crystal, system, functional, remark, result
clean (110) facet of W, "reaction Mo(NMe2)4 → C8H23MoN4* + H* (by C-H scission; Mo(NMe2)4 = tetrakis(dimethylamido)molybdenum) at a full inhibitor layer of aniline (bound by aniline → C6H6N* + ½ H2; 2.0 per nm²), in-plane cell area 1.48 nm², pressure of the gas 10 Pa", transition-state theory on r²SCAN+rVV10, not checked against measurements; an unconfirmed saddle; assumes that the H is carried off; with estimated vibrations, "common logarithm of the net per-site reaction rate in s⁻¹ at 150 °C, competition from other reactions ignored -1.3; common logarithm of the net per-site reaction rate in s⁻¹ at 250 °C, competition from other reactions ignored -2.3; common logarithm of the net per-site reaction rate in s⁻¹ at 350 °C, competition from other reactions ignored -2.9"
gas-phase dissociative electron attachment e⁻ + SiMe(OH)2 → Si(OH)2 + CH3⁻, -, ωB97M-V//ωB97X-D3(BJ), not checked against measurements, thermochemical onset at 0 K 1.53 eV
the gas-phase dissociative electron attachment e⁻ + SiH2Cl2 → SiHCl2⁻ + H, -, B2GP-PLYP-D3(BJ)//ωB97X-D3(BJ), not checked against measurements, thermochemical onset at 0 K 1.55 eV
"(NH2 + H)/AlN(10-10) at full coverage (one NH2 atop each surface Al, one H atop each surface N)", "band of the rock of NH2 bonded to Al (6 modes per cell), lateral cell size 0.9 nm²", PBEsol, "not checked against measurements; rough, from few k-points", "infrared intensity per cell, sum of the two in-plane polarizations 370 km/mol"
Pca2_1 ZrO2 (101) slab in vacuum (8 cation layers), "polar c axis, F⁻ adsorption on the positive face and H⁺ adsorption on the negative face, 1 of each per 37 Å² surface cell", one-shot HSE06 on r²SCAN+rVV10 orbitals and geometries, not checked against measurements; sensitive to the arrangement of H; the k-mesh can miss a band edge, "electron affinity (EA) based on the bulk conduction band edge, on the face with positive polarisation charge 2.00 eV; χ (bulk CBM, P⁻ surface) 1.34 eV"
a-InGaZnO (In:Ga:Zn = 1:1:4), "In atom (bonded to 5 O; 3.99 Å from the defect) at interstitial H (charge -1; as H on metal; nearest metals Zn at 1.7 Å, Zn at 1.8 Å, Zn at 2.4 Å, Zn at 2.6 Å and Zn at 2.6 Å)", r2SCAN, "such values missed their lab check, which had only other elements; a learned potential made the glass; usually not the lowest form at this charge", C_Q (e²qQ/h) of ¹¹⁵In -199 MHz; EFG asymmetry parameter η 0.83
a-InGaZnO (In:Ga:Zn = 3:1:2), "O atom (bonded to 2 In, 1 Ga and 1 Zn; to 2 In and 1 Ga without the defect; 2.41 Å from the defect) at an O vacancy holding one H (charge -1; as H on metal; the missing O was bonded to 2 In, 1 Ga and 1 Zn; nearest metals Ga at 1.9 Å, Zn at 1.9 Å, In at 2.1 Å, In at 2.3 Å and In at 3.7 Å)", LAK on r²SCAN geometries, "such values missed their lab check; a learned potential made the glass; metals trap two of the electrons, and in HSE06 such forms are almost never as stable as charge +1", oxygen-17 quadrupolar coupling C_Q 3.58 MHz
missing N atom near the interface of an Al2O3 film on Al0.25Ga0.75N(0001), "6.1 Å into the Al0.25Ga0.75N from interface 2, the N face, (000-1), of Al0.25Ga0.75N against Al2O3, at a site bonded to 1 Al + 3 Ga, Fermi level at the VBM of Al0.25Ga0.75N, against N2 molecules", HSE06, one site in one model; not checked against measurements, E^f (q = +3) 0.14 eV; E^f (q = +2) 0.74 eV; E^f (q = +1) 1.28 eV; E^f (q = 0) 4.61 eV; E^f (q = -1) 8.14 eV